Computed values

r2SCAN meta-GGA predicts that Pb_{Al} in AlB2As3 in I-4m2, tetragonal (1/9 substitution) has a substitution energy E_sub of 3.27 eV.

r2SCAN meta-GGA gives BaGeAs2 in I-42d, tetragonal a hole effective mass mh* harmonically averaged over directions of 0.275 m₀.

DFT-LDA gives Pb_{In} (6-fold site) in indium bismuth selenide (In2BiSe4) in Imma, orthorhombic (1/8 substitution) (remark: doubtful: it includes the strain energy of another functional's geometry) a substitution energy E_sub of 0.07 eV.

r2SCAN meta-GGA gives Zn_{Cu} (site 1 of 3) in ordered ScCu2Ga1.5Al0.5 in P-4m2, tetragonal (1/16 substitution) a DOS within ~0.4 eV of EF of 0.465 states/eV per atom.

HSE06 hybrid DFT predicts that N substituting for O in CrSnO2 in R-3m (1 in 14) has a DOS within ~0.4 eV of EF of 0.082 states/eV per atom, a spin polarization near the Fermi level of 1.55 % and a largest local spin magnetic moment μ_spin of 2.654 μB.

r2SCAN+SOC predicts that neutral V_{P} in Ti4C2SbP in P-6m2, hexagonal (simulation box of 32 atoms) has a DOS within ~0.4 eV of EF of 0.518 states/eV per atom.

MACE-MPA-0 (machine-learned potential) predicts that neutral O_{i} in Sr-In-Bi compound SrInBi2 in P4/mmm, tetragonal (32-atom supercell, elemental reference states) has an energy of formation of -2.43 eV.

r2SCAN meta-GGA predicts that a (10-10) film of TiTaAl (about 8 Å thick, with Cd for the outermost Al) has a DOS within ~0.2 eV of EF of 0.903 states/eV per atom.

SevenNet-l3i5+D3(BJ) (machine-learned potential) gives Au_{Zn} (site 1 of 4) in Cd2Zn4S3Se3 in Pm, monoclinic (1/8 substitution) a substitution energy E_sub of 2.15 eV.

r2SCAN meta-GGA gives the (110) surface plane of Mg-Y-Pt compound Mg4YPt5 in P4/mmm, tetragonal (9.4 Å thin film) an average nearest-neighbour interatomic distance of 2.710 Å, a separation of the film's two opposite outermost atomic planes of 7.676 Å and a min. internuclear distance of 2.632 Å.

HSE06 hybrid DFT predicts that the (0001) surface plane of calcium palladium silicide (Ca2Pd6Si) in R-3m, rhombohedral (15.1 Å thin film) has a DOS within ~0.2 eV of EF of 0.290 states/eV per atom.

r2SCAN meta-GGA predicts that the (100) surface of Rh2In2Sn in P4/mbm (3.5 Å film) has a DOS within ~0.2 eV of EF of 0.728 states/eV per atom.

r2SCAN meta-GGA gives neutral Pd_{Hf} (14-fold site) in Hf-Pd compound Hf2Pd in Fd-3m, cubic (simulation box of 24 atoms) a DOS within ~0.4 eV of EF of 0.849 states/eV per atom.

r2SCAN meta-GGA predicts that Mo_{Al} in aluminum oxide (Al2O3) in Pbcn, orthorhombic (x_Mo = 6.25%) (remark: doubtful: the cell isn't fully relaxed) has a calculated widest DOS gap near the Fermi level EF of 2.564 eV and a calculated ε(lowest unoccupied) − ε(highest occupied) of 2.564 eV. Experimentally, undoped Al2O3 (α, R-3c) has a band gap of 8.8 eV (300 K).

PET-OMAD-S (machine-learned potential) predicts that neutral V_{Nb} (site 3 of 3) in Nb10Si6C in P-31m, trigonal (34-atom supercell, elemental reference states) has an energy of formation of 3.57 eV.

r2SCAN meta-GGA predicts that N_{O} (6-fold site) in Na6S2O9 in I4/mmm, tetragonal (1/18 substitution) has a length of lattice vector a of 6.820 Å, a lattice parameter c of 9.623 Å, an average nearest-neighbor distance at the 6-coordinate dopant site of 2.355 Å and a per-atom volume change ΔV/V0 of 1.346 %.

DFT-LDA predicts that Zr_{Hf} (site 3 of 3) in hafnium titanium carbide (Hf5TiC6) in P4/mmm, tetragonal (1/20 substitution) (remark: doubtful: it includes the strain energy of another functional's geometry) has a substitution energy E_sub of 0.26 eV.

r2SCAN meta-GGA predicts that a neutral Co vacancy in Ti4CoZn3 in P4/mmm (32-atom cell) has an average outward relaxation of the first-neighbor shell around the defect of -0.049 Å and a maximum atomic displacement in the host lattice of 0.051 Å.

DFT (PBEsol) gives Cs_{Ba} (site 1 of 2) in potassium barium thallium iodide (KBa2TlI6) in R3, rhombohedral (1/8 substitution) a net magnetic moment of the simulation cell (spin only) of 1 μB and a largest local spin magnetic moment μ_spin of 0.218 μB.

DFT (PBEsol) predicts that the Zr-Rh-Pd-Al compound Zr3RhPd2Al3 in P-62m, hexagonal has an elastic stiffness c33 of 147.0 GPa, an elastic stiffness c44 of 74.62 GPa, a νH of 0.394, a longitudinal wave speed cL in a polycrystal of 5.210 km/s, a shear sound speed (polycrystalline) of 2.183 km/s and a Debye temperature derived from elastic moduli of 284.6 K.

vdW-DF-cx gives As substituting for N (site 4 of 6) in NbW6CN6 in P3m1 (16.7% As) a DOS within ~0.4 eV of EF of 0.412 states/eV per atom.

rVV10 predicts that neutral Ge_{Sn} (site 1 of 2) in ordered Sn0.25Ge0.75Se0.875Te0.125 in Pm, monoclinic (32-atom supercell, elemental reference states) has an energy of formation of 0.37 eV.

r2SCAN+D3(BJ) predicts that neutral V_{C} (site 4 of 4) in AgC4NH3I in P-1, triclinic (simulation box of 60 atoms) has an average outward relaxation of the first-neighbor shell around the defect of -1.052 Å and a maximum atomic displacement in the host lattice of 1.147 Å.

N12 predicts that the (010) surface plane of Pd-Au-Al compound PdAu4Al in Amm2, orthorhombic (4.0 Å thin film) (remark: doubtful: it includes the strain energy of another functional's geometry) has an E_surf of 1.18 J/m^2.

HSE06 hybrid DFT gives Te_{Se} in perovskite CuSeO3 (x_Te = 25%) (remark: doubtful) a calculated widest DOS gap near the Fermi level EF of 2.902 eV. Experimentally, undoped CuSeO3 (phase not stated) has a band gap of 3.9 eV.

DFT (PBEsol) gives neutral Au_{Nb} (next to 14 Nb) in Nb-Au compound Nb5Au2 in I4/mmm, tetragonal (simulation box of 35 atoms) a DOS within ~0.4 eV of EF of 0.841 states/eV per atom.

HSE12s gives the (110) surface plane of V-Cr-Mn compound V4CrMn in P4/mmm, tetragonal (8.1 Å thin film) (remark: doubtful: it includes the strain energy of another functional's geometry) an E_surf of 3.37 J/m^2.

MACE-MPA-0 (machine-learned potential) gives Ir3RhCo4Al8 in P4/mmm an incompressibility of 211 GPa.

MS1 gives neutral V_{Ta} (site 3 of 3) in tantalum tungsten carbide (Ta5WC6) in C2/m, monoclinic (simulation box of 36 atoms) a DOS within ~0.4 eV of EF of 0.259 states/eV per atom.

r2SCAN meta-GGA predicts that neutral Cu_{As} (site 1 of 3) in calcium platinum copper arsenide (Ca2Pt3CuAs4) in P-4m2, tetragonal (30-atom supercell, elemental reference states) has an energy of formation of 0.50 eV.

BEEF-vdW predicts that the (100) surface plane of CrB-type TaB (8.2 Å thin film) has an electron work function of 4.47 eV. Experiment gives TaB (Cmcm) a work function of 2.9 eV.

SevenNet-l3i5 (machine-learned potential) predicts that the Nb-Co compound NbCo in P63/mmc, hexagonal has an atomic volume of 14.2 Å³ per atom.